Formula & Space group & Functional & Formation energy [eV/atom] \\
\hline
orthorhombic caesium selenide (Cs$_{2}$Se) & Pnma & PET-OMAD-S (machine-learned potential) & -1.09 \\
Sn3S2Se & P-3m1 & PET-OMAD-S (machine-learned potential) & -0.45 \\